First-principles data

Calculations on an orthorhombic Ca2ZrO4(0 1 0) slab [Pbam, orthorhombic] (14.7 Å film) with r²SCAN+D3(BJ)-ATM yield an IP of 5.1 eV.
Calculations on the (100) surface of Rh2O3 [Pbcn] (7.2 Å film) with PBEsol yield an IP of 4.7 eV.
With LDA+U, we obtain for a neutral F vacancy (next to 2 Ni) in a sheet of NiBi2F8 (33-atom cell) (remark: doubtful) an IP of 5.3 eV.
With PBEsol, we obtain for the (100) surface of YBO2Se [Cmc21] (5.6 Å film) an IP of 5.2 eV.
Calculations on a cubic NaH(0 0 1) slab [Fm-3m, cubic] (14.3 Å film) with PBEsol yield an IP of 4.1 eV.
With PBEsol, we obtain for an orthorhombic ordered Ba0.5Ca1.5Ge(1 1 0) slab [Pmc21, orthorhombic] (13.0 Å film) an IP of 2.5 eV.
Calculations on the (100) surface of Cd2OSe [Cmc21] (9.3 Å film) with r2SCAN yield an IP of 5.7 eV.
Calculations on a monoclinic YbH2O2Cl(0 1 0) slab [P21/m, monoclinic] (3.5 Å film) with r2SCAN (remark: 4f levels left out) yield an IP of 7.1 eV.
Calculations on a 2D slab of triclinic AuCoF6 [P-1, triclinic] (2 layers) with r²SCAN+rVV10 yield an IP of 8.7 eV.
With HSE06, we obtain for a hexagonal CaZnPH(11-20) slab [P63mc, hexagonal] (7.9 Å film) an IP of 4.6 eV.
Calculations on a tetragonal Sr2Ti2AsSbOF2(1 0 0) slab [I4mm, tetragonal] (8.1 Å film) with PBEsol yield an IP of 2.6 eV.
Calculations on a tetragonal InP(1 0 0) slab [P42/mnm, tetragonal] (14.3 Å film) with HSE12s yield an IP of 5.7 eV. In the lab, InP (F-43m) shows an ionisation energy of 5.65 eV ((100) face, cleaned and annealed surface, UV photoemission).
Calculations on a 2D slab of rhombohedral LaFAt2 [R3m, rhombohedral] (2 layers) with rVV10 (remark: doubtful: the result may have an error that comes from the set-up or the analysis) yield an IP of 5.8 eV.
With r2SCAN, we obtain for a cubic CdPo(1 1 0) slab [F-43m, cubic] (9.5 Å film) an IP of 5.1 eV.
With LDA, we obtain for a 2D slab of monoclinic HBiSe2O6 [Cc, monoclinic] (1 layer) (remark: doubtful) an IP of 6.5 eV.
Calculations on a trigonal Cs2ThI6(0001) slab [P-3m1, trigonal] (6.8 Å film) with r2SCAN yield an IP of 6.2 eV.
With rVV10, we obtain for a sheet of Ti2Sn3S4Se6 [Cm] (1 layer) (remark: doubtful) an IP of 6.0 eV.
Calculations on the (100) surface of BaI4 [P-1] (5.7 Å film) with r²SCAN+D3(BJ)-ATM yield an IP of 6.6 eV.
With LDA, we obtain for the (101) surface of TlSe-type TlInTe2 [I4/mcm] (10.8 Å film) an IP of 4.8 eV.
Calculations on an orthorhombic LaCuS2(1 0 0) slab [Pnma, orthorhombic] (21.5 Å film) with PBEsol yield an IP of 5.0 eV.
With HSEsol, we obtain for a hexagonal CaZnOS(11-20) slab [P63mc, hexagonal] (7.5 Å film) an IP of 6.0 eV.
Calculations on a trigonal CsHgInCl6(11-20) slab [P312, trigonal] (13.5 Å film) with r2SCAN yield an IP of 7.7 eV.
Calculations on an orthorhombic BeZn2SSe2(1 0 0) slab [Imm2, orthorhombic] (5.7 Å film) with r2SCAN yield an IP of 6.0 eV.
Calculations on a 2D slab of trigonal Al2Si2P3Br3 [P31m, trigonal] (4 layers) with HSE06+D3 (remark: doubtful) yield an IP of 6.7 eV.